Computed values

(101) surface of α-cristobalite SiO2 with a single-silanol density of 4.9 nm⁻², etch step (*NH)SiF(CH3)2 + HF(g) + H2O(g) → *NH2 + H2O(g) + SiF2(CH3)2(g) (HF breaking the last Si-N back bond, with H2O as the proton's relay), 1.63 nm² cell
functional: r2SCAN+rVV10
highest occupied level of the slab (before the step, relative to vacuum): -7.14 eV
lowest unoccupied level of the slab (before the step, relative to vacuum): -1.13 eV
highest occupied level of the slab (after the step, with any gaseous product gone, relative to vacuum): -7.46 eV
lowest unoccupied level of the slab (after the step, with any gaseous product gone, relative to vacuum): -1.41 eV